Calculated properties

## MoO₂Cl₂* → MoO₂Cl* + Cl* on Mo(110) already carrying 7.1 × 10¹⁴ NH/cm², slab cell with a surface area of 1.12 nm²
r2SCAN+rVV10//rev-vdW-DF2 results
remark: the same calculation in rev-vdW-DF2 missed its lab check on clean surfaces' barriers; the layer rearranges into a higher form than its reference, and a lower one may exist; an adsorbed state may be short-lived; it may split as it lands; the layer has a lower arrangement that the search missed; the search may have missed a lower arrangement of the layer
intrinsic activation energy of the surface step, from the adsorbed reactant: 0.27 eV

## amorphous SiO₂ with 4.1×10¹⁴ OH/cm², reaction O-H* + MoCl5 → O-MoCl4* + HCl at a full inhibitor layer of methanesulfonic acid (bound by MeSO3H + OH* → CH3SO3* + H2O; 3.4 per nm²), less one molecule per cell,, 10 Pa gas pressure, 1.45 nm² cell
transition-state theory on HSE06-D3(BJ)//r2SCAN+rVV10 results
remark: not checked against measurements; an unconfirmed saddle; one patch of a glass that a learned potential made; the slab has a lower form; with estimated vibrations
log10(k/s⁻¹) from the adsorbed state at 400 °C: -0.6

## CoSi₂ in Fm3̄m, free-standing 3.07 nm thick (111) film, atomic layers: 30, termination: Si on Co (both surfaces), as-cut outer layer spacing: 0.77 Å, adsorbate: O (ordered, top surface, 8.2 atoms/nm²), temperature: 300 K, current direction: [101̄], projection: atomic spheres
r²SCAN results
fraction of the ballistic conductance carried by layer 12 from the top (Si): 1.0 %
fraction of the ballistic conductance carried by layer 13 from the top (Si): 0.9 %
fraction of the ballistic conductance carried by layer 14 from the top (Co): 7.2 %
fraction of the ballistic conductance carried by layer 15 from the top (Si): 1.0 %
fraction of the ballistic conductance carried by layer 16 from the top (Si): 1.0 %
fraction of the ballistic conductance carried by layer 17 from the top (Co): 6.9 %

## bixbyite In2O3 in Ia-3, Sn on In's site next to interstitial O, charge -1, on the In site with 6 O at 2.13 to 2.23 Å, atom: O with 1 Sn at 2.06 Å, 3 In at 2.15 to 2.31 Å and 6 O at 2.49 to 2.65 Å, part of the defect
PBEsol ΔSCF on r2SCAN geometries results
remark: such values missed their lab check
O 1s core-electron binding energy shift (ΔCEBE) relative to the pristine lattice: -1.31 eV

## initially bare MgO(100) surface at HBr coverage of 5.7 nm⁻², removal of one surface atom as H2O(g), 1.41 nm² slab cell
RPBE//r2SCAN+rVV10 results
remark: not checked against measurements; a rebuilt layer, which a real surface needn't reach; an upper bound
ΔE_rem (minimum over sites found, any ligands supplied by the surface): 1.22 eV

## Nb₃Al in Pm3̄n, carbon interstitial (Cᵢ)
LAK + defect scattering theory results
remark: not checked against measurements; the lattice has imaginary phonons in one or more functionals; may not be converged with the cell's size; may depend on the cell's size
Δρ_0/c in the dilute limit: 56.6 μΩ cm per at.%

## diamond (C), substitutional zinc impurity (Zn_C), q = -2, defect density 1×10²⁰ cm⁻³, without phonon-carrier scattering
PBEsol (partly with r2SCAN force constants) + T-matrix and Boltzmann transport results
remark: the same calculation in r2SCAN missed its lab check on dopants that give free carriers; from a small supercell, whose images affect the defect strongly
average mass-only phonon-defect scattering rate at 4 THz: 1.2 ns⁻¹
average mass-only phonon-defect scattering rate at 6 THz: 10 ns⁻¹
average mass-only phonon-defect scattering rate at 8 THz: 83 ns⁻¹
average mass-only phonon-defect scattering rate at 12 THz: 250 ns⁻¹
average mass-only phonon-defect scattering rate at 16 THz: 75 ns⁻¹
average mass-only phonon-defect scattering rate at 24 THz: 78 ns⁻¹

## a-InGaO (In:Ga = 1:5), O vacancy (charge +1; the missing O was bonded to 3 Ga; nearest metals Ga at 1.8 Å, Ga at 1.8 Å, Ga at 2.0 Å, Ga at 3.3 Å and Ga at 3.5 Å)
HSE06 results
remark: not checked against measurements; a learned potential made the glass
ΔE vs. the mean of the q+1 and q−1 charge states (state q never stable if ΔE > 0): 0.64 eV

## *Rh(CH₂CHCHCH₂) + *O → *Rh(CH₂CHCCH₂) + *OH on Rh(211)
rev-vdW-DF2 results
TS C···H distance (bond cleavage): 1.46 Å
H–O distance in the transition state, forming bond: 1.18 Å
magnitude of the TS imaginary frequency with the slab atoms held fixed: 1317 1/cm
q_Bader(ads) at the TS: -0.66 e
ZPE(TS) − ZPE(reactant state): -0.20 eV

## a-GaZnO (Ga:Zn = 1:5), Zn atom (neighbours O at 1.90, 1.92 and 1.98 Å; H at 1.72 Å; nearest metal Ga at 2.85 Å; 1.72 Å from the defect) at interstitial H (charge 0; as H on metal; nearest metals Zn at 1.6 Å, Zn at 1.7 Å, Zn at 2.6 Å, Zn at 2.7 Å and Ga at 3.3 Å)
r²SCAN results
remark: a learned potential made the glass; the structure isn't a minimum in HSE06; this form is never the stable one in HSE06
site-projected s spin magnetisation (PAW sphere): -0.007 electrons
p-electron spin moment of the atom within its PAW sphere: 0.004 electrons
l = 2 spin population in the atom's PAW augmentation sphere: 0.044 electrons

## monoclinic ZrO₂ in P2₁/c, iridium atom occupying a zirconium lattice site (Ir_Zr)
r2SCAN with HSE06 band edges results
remark: such peaks were too low in GaN
emission peak energy for radiative hole capture in charge state -1: 1.87 eV

## gas-phase ion-pair dissociation e⁻ + Zr(O)H → ZrO⁺ + H⁻ + e⁻
PBE0-D3(BJ)//ωB97X-D3(BJ) results
remark: not checked against measurements
thermochemical threshold at 0 K: 8.89 eV